Computed values

Calculations on a Ga atom (bonded to 5 O at 1.85 to 2.04 Å) in amorphous In-Ga mixed oxide with a molar In-to-Ga ratio of 1:2 (pristine, quenched model 7) with r²SCAN with semicore states (remark: such values missed their lab check; a learned potential made the glass) yield a quadrupole coupling C_Q of ⁷¹Ga of -11.7 MHz.